Within r²SCAN, the Si_Se^{0} defect (4-fold site) in ZrTiSi2Se2 in P4mm (24-atom simulation cell) is found to have a mean outward shift of the defect site's first shell of neighbours of 0.022 Å and a largest shift of a host atom of 0.051 Å. Within r²SCAN, a neutral Nb vacancy (site 2 of 2) in TiNb2WAl12 in Cmm2 (48-atom cell) is found to have a mean outward shift of the defect site's first shell of neighbours of -0.034 Å and a largest shift of a host atom of 0.121 Å. Within r²SCAN, the v_Sb^{0} defect in Hf3Pd4Bi2Sb2 in Fmm2 (33-atom simulation cell) is found to have a mean outward shift of the defect site's first shell of neighbours of -0.064 Å and a largest shift of a host atom of 0.121 Å. Within r²SCAN, the Ge_Al^{0} defect (next to 11 Al and 1 Ge) in Al8Ge in I4/mmm (27-atom simulation cell) is found to have a mean outward shift of the defect site's first shell of neighbours of 0.018 Å and a largest shift of a host atom of 0.105 Å.